Formula  Symmetry  Case  Theory  Result  experiment
Mg6PdHf5Br36  P321  -  HSEsol  density 4.51 g/cm³; energy above competing phases -11 meV/atom  -
As1 B2 P1  P-4m2  -  DFT-r2SCAN  density 4.19 g/cm³; energy above competing phases 31 meV/atom; cohesive energy 4.92 eV/atom  -
Co3Sb4O6F6  R3  -  r2SCAN+U  density 5.31 g/cm³; energy above competing phases -7 meV/atom  -
InGaO3  R3c  -  DFT-r2SCAN  density 7.03 g/cm³; energy above competing phases 45 meV/atom; cohesive energy 4.68 eV/atom  -
N2 Pt1 Th2  P-3m1  -  DFT-r2SCAN  density 11.59 g/cm³; energy above competing phases 37 meV/atom; cohesive energy 7.08 eV/atom  -
MgSe  Pnma  no spin  r2SCAN+rVV10  density 3.90 g/cm³; cohesive energy 3.65 eV/atom  MgSe (phase not stated): cohesive energy = 662 kJ/mol (heats of formation); MgSe (rock salt, Fm-3m): density = 4.21 g/cm³
B1 Re3  C2/m  NSP calculation  DFT-r2SCAN  density 19.16 g/cm³; cohesive energy 7.43 eV/atom; states at Fermi level 0.504 per eV per atom  B1 Re3 (Cmcm): density = 19.4 g/cm³
Ga1 N3 O3 Si3  P-6m2  -  DFT-r2SCAN  density 2.63 g/cm³; energy above competing phases 245 meV/atom; cohesive energy 5.68 eV/atom  -